Fddd Sc2Te3(001) on P42/mnm SnO2(100)
functional: r²SCAN+rVV10
work of separation W_sep: 0.889 J m⁻²
shortest distance across the interface: 1.93 angstrom
interface dipole: -1.03 eV

BaPd (010) [Cmcm] on gold (111) [Fm-3m]
functional: r²SCAN+rVV10
work of separation W_sep: 1.61 J m⁻²
shortest distance across the interface: 2.78 angstrom
interfacial contact potential: -3.07 eV